Calculated properties

* Sr2N (strontium subnitride) (space group P-3m1): r2SCAN+rVV10 layer height h from lowest to highest nucleus 2.73 Å, monolayer strain on release from the crystal 0.4 %, repeat distance per layer in the bulk 6.99 Å, minimum interatomic separation between neighbouring layers 4.79 Å